formula	space group	case	method	result
MgSn3O4	P4mm	-	r2SCAN+D3(BJ)	formation energy per atom -1.69 eV atom⁻¹
NaGdO2	R-3m	-	DFT (r2SCAN)	magnetization M 1.75 μB per atom
Pt3HfTeSe7	P3m1	at a pressure of 1 GPa	rev-vdW-DF2	electronic DOS in a window of about ±0.4 eV centered on the Fermi energy 0.306 states/eV per atom
HfZrSi2C4	P3m1	under biaxial strain of +4.5% in the (0001) plane	hybrid DFT (HSE06)	strong-absorption edge at α = 10 × 10⁴ cm⁻¹ 1.903 eV; reflectivity R(λ = 589 nm) 38.90 %; optical constant n at 589 nm 3.834; 589 nm extinction coefficient 1.315; optical constant n at 193 nm 2.624; 193 nm extinction coefficient 2.590
Mg3MoO6	R3	-	MACE-MPA-0 (machine-learned potential)	bulk modulus B 135 GPa
antiperovskite Co4N	-	at a pressure of 16 GPa	PBEsol+SOC	magnetization M 1.22 μB per atom
B2 NbRu	Pm-3m	-	DFT (r2SCAN)	electronic DOS in a window of about ±0.2 eV centered on the Fermi energy 1.569 states/eV per atom; Fermi velocity averaged over the Fermi surface 3.312 10⁵ m/s
CI4	I-42m	-	DFT (r2SCAN)	effective mass of electrons 0.91 m_e